DFT results

At the r2SCAN + spin-orbit coupling level, holes in MgO7S2 (space group P-1) (remark: The holes are so heavy that they may hop rather than move in bands, which the calculation assumes) shows a Seebeck coefficient at 900 K (doping 1e+18 per cm³) of 806 μV/K, a Seebeck coefficient at 900 K (doping 1e+19 per cm³) of 607 μV/K, a Seebeck coefficient at 900 K (doping 1e+20 per cm³) of 408 μV/K and a Seebeck coefficient at 900 K (doping 1e+21 per cm³) of 207 μV/K.
According to r2SCAN + spin-orbit coupling, negative charge carriers (e⁻) in half-Heusler BiDyNi (remark: The undoped crystal's own electrons and holes change the coefficient by 10 μV/K or more up to 10¹⁸ per cm³ at 300 K, up to 10¹⁹ at 600 K and up to 10²⁰ at 900 K, and the second set's often at heavier doping and lower temperature too. Those values hang on the gap, and on giving electrons and holes the same relaxation time. In the DFT code and without spin-orbit coupling, HSE06 gives these bands a gap of 0.31 eV) has a Seebeck coefficient at 900 K (doping 1e+18 per cm³) of -21 μV/K, a Seebeck coefficient at 900 K (doping 1e+19 per cm³) of -56 μV/K, a Seebeck coefficient at 900 K (doping 1e+20 per cm³) of -242 μV/K and a Seebeck coefficient at 900 K (doping 1e+21 per cm³) of -144 μV/K.